First-principles data

We ran r2SCAN+rVV10 on a random solid solution of MgZnSe (11.1% Mg) (F4̄3m) and found that its formation energy per atom is -0.89 eV atom⁻¹.
We ran DFT-r2SCAN on BaPt₂P₃ (P2₁/c) and found that its formation energy per atom is -1.04 eV atom⁻¹.
When Gd4Hf3O12 (P-1) is calculated with DFT-r2SCAN, the formation energy per atom is -3.80 eV atom⁻¹.
We ran r2SCAN+rVV10 on a random solid solution of Ge₀.₄₈₆Sr₀.₅₁₄Te (Fm3̄m) and found that its formation energy per atom is -0.98 eV atom⁻¹.
When a random alloy of Fe0.25In0.75PO4 (Cmcm) is calculated with r2SCAN+U, the formation energy per atom is -2.31 eV atom⁻¹.
Experimentally, PbO2 (P42/mnm) has a formation enthalpy of -277 kJ/mol (rutile, 298 K). When rutile plumbic oxide is calculated with DFT-r2SCAN, the formation energy per atom is -0.96 eV atom⁻¹.
When Bi₆IrO₁₂ (R3̄) is calculated with DFT-r2SCAN, the formation energy per atom is -1.18 eV atom⁻¹.
When quadruple perovskite CaCu₃Mn₄O₁₂ (Im3̄) is calculated with r2SCAN+U, the formation energy per atom is -1.73 eV atom⁻¹.